crystal & space group & method & mean interatomic distance between thallium and its 6 nearest neighbouring atoms [Å] & mean interatomic distance between indium and its 6 nearest neighbouring atoms [Å] \\
\hline
monoclinic TlInBi$_2$F$_8$ & #8 & DFT (PBE) & 2.841 & 2.809 \\